DFT results

Crystal  Space group  Method  min. internuclear distance [Å]
HfCoNiSi2  C2/m, no. 12  r2SCAN  2.220
FeNiSi2  P21  PBE  2.295
TiMo5  P2/m, no. 10  PBE  2.691
Pb6S5Se  P2/m  PBE  2.992
MgZnO2  C2/m  PBE  2.120
YScInN3  C2/m, no. 12  PBEsol  2.210
Al3GaP4  Cm  PBEsol  2.361
AgCu2Sn2  C2/m, no. 12  PBEsol  2.604